Calculated properties

orthorhombic CuCrO2 (cuprous chromite) (space group Cmcm), uniaxially strained by +3% along [100] by GGA-PBEsol => distance from copper to the furthest atom in its first coordination sphere 1.831 Å, strain averaged over the two transverse directions -0.610 %
Cs2CaGeCl6 (space group Fm-3m) by GGA-PBEsol => atomic volume 29.9 Å3/atom